Computed values

1. Rb3SbSe4 [I-43m]: DFT (LDA) volume 32.2 Å³ per atom
2. ordered Sn0.5Si0.5As [I-42d]: TPSS theoretical band gap 0.00 eV
3. CuS [P63mc], -2.4% biaxial strain in the (0001) plane: PET-OMat-S (machine-learned potential) lowest optical phonon at the zone centre (negative if imaginary) 26.82 cm⁻¹
4. InB2N3 [P3m1]: SevenNet-l3i5 (machine-learned potential) shear modulus (Hill average) 70.87 GPa, Young's modulus (Hill average) 189.6 GPa, elastic constant C11 234.5 GPa, elastic constant C12 122.0 GPa, elastic constant C13 143.9 GPa, elastic constant C33 639.1 GPa
5. InGeTe2 [R-3m], -1% uniaxial strain along [1-100]: DFT-PBEsol lowest optical phonon at the zone centre (negative if imaginary) 67.04 cm⁻¹
6. La2EuCaMg2 [I4/mmm]: DFT-r2SCAN formation energy -0.06 eV per atom
7. 3R-WSe2 [R3m], +1% biaxial strain in the (0001) plane, other dimensions held: rev-vdW-DF2 energy relative to the unstrained cell 2.350 meV/atom, mean in-plane stress, positive in tension 2.223 GPa
8. AgPd5Al4 [P4/mmm]: DFT-r2SCAN density 8.526 g/cm³, mean distance to the nearest neighbour 2.623 Å, lattice constant a 3.014 Å, lattice constant c 16.04 Å, mean distance from the Ag site to its 14 nearest neighbours 2.972 Å
9. Sr2PN [Cm]: r2SCAN+SOC volume 26.8 Å³ per atom
10. PtPdPb4 [P4/mmm]: PET-OMAD-S (machine-learned potential) formation energy -0.17 eV per atom
11. Sr2MnZnO2S2 [Cm]: DFT-r2SCAN net magnetic moment 0.00 μB per atom
12. La2Cu2I [P-6m2]: HISS density of states within about 0.2 eV of the Fermi level 0.617 states/eV per atom
13. YIrZn [Cmcm]: DFT (LDA) (remark: doubtful: it includes the strain energy of another functional's geometry) formation energy -0.66 eV per atom
14. ordered GaSe0.5S0.5 [Cm]: r2SCAN0 theoretical smallest direct gap 3.551 eV
15. Ag2ZnSnS2Te2 [Fmm2]: DFT-PBEsol lowest optical phonon at the zone centre (negative if imaginary) 31.25 cm⁻¹
16. rhombohedral cadmium metastannate: PBE0 theoretical smallest direct gap 3.571 eV [observed: band gap 3.07 eV (ilmenite)]